HgZnF₄ [Cmmm, no. 65] was studied in PBEsol+D3(BJ), where its calculated E_gap equals 1.67 eV.
Within DFT-PBEsol, the (100) surface of ZnSb2O6 [P42/mnm] (4.7 Å film) is found to have a surface energy σ of 1.12 J/m².
Tl₂AlInSe₄(100) surface [I4̄2m, no. 121] (4.0 Å thick) was studied in DFT-PBEsol, where its electron affinity χ equals 4.47 eV.
The (100) surface of SnSi3 [Pmn21] (8.1 Å film, hydrogen-capped) was studied in rVV10 (remark: doubtful: it includes the strain energy of another functional's geometry), where its E_surf with the bulk solid and H₂ molecules as reference states equals 0.295 J/m².
Li2InGaO4 [P-3m1] was studied in DFT-PBE, where its heat of formation equals -1.66 eV atom⁻¹.
InAl2GaO6 [R3] was studied in DFT (LDA), where its mean atomic volume equals 9.5 Å³/atom.
Sc₄InN₅ [I4/mmm, no. 139] was studied in DFT-r2SCAN, where its direction-averaged hole mass mh (harmonic mean) equals 0.386 m0.
Within SevenNet-l3i5 (machine-learned potential), Zr₄Ni₇Ge₆ [Im3̄m, no. 229] is found to have a mean atomic volume of 14.4 Å³/atom.